Calculated properties

rev-vdW-DF2 run on Y2AsP (P4/mmm) (remark: doubtful: it includes the strain energy of another functional's geometry) finished: YAs–YP mixing energy (Fm-3m endmembers as reference) = 10.60 meV per atom